Simulation summary

When B2H6 adsorbed on Si(111), with one CH3 on each top Si atom (coverage 0.87 per nm², intact) is calculated with ωB97M-V//r2SCAN+rVV10 (remark: not checked against measurements), the ΔE_ads (negative means binding) is -0.21 eV.

We ran ωB97M-V//r2SCAN+rVV10 on Ti(OMe)4 adsorbed on hydroxylated α-Al2O3(0001), with 15.3 bridging OH per nm² (adsorbed as the whole molecule, 0.73 per square nanometre) (remark: not checked against measurements; counts from the monomer, though the vapour can be largely dimers) and found that its ΔE_ads (negative means binding) is -1.40 eV.

We ran RPBE-D3//r2SCAN+rVV10 on tBuOH adsorbed on amorphous SiO2 with 4.1 OH per nm² (adsorbed as the whole molecule, 0.69 per square nanometre) (remark: the same calculation in r2SCAN+rVV10 missed its lab check; one small patch, and a learned potential made the glass; the surface is metastable, as it has a lower form) and found that its ΔE_ads (negative means binding) is -1.12 eV.

When Ru(EtCp)2 adsorbed on chlorinated monoclinic HfO2(-111), with 2.3 terminal Cl and 6.9 bridging Cl per nm² (adsorbed as the whole molecule, 0.76 per square nanometre) is calculated with rev-vdW-DF2//r2SCAN+rVV10 (remark: not checked against measurements), the ΔE_ads (negative means binding) is -0.61 eV.